DFT results

| Compound | Space group | Functional | Calculated smallest direct gap [eV] | experimental value |
|---|---|---|---|---|
| tetragonal TiBaO3 | P4mm | HSE06 | 3.714 | smallest direct gap = 3.05 eV (298 K, optical absorption) |